Computed values

LAK run on SnSiGe2 in P-4m2 (remark: doubtful: it includes the strain energy of another functional's geometry) finished: E_mix (ref. SiGe and SnGe, both F4̄3m) = 65.69 meV per atom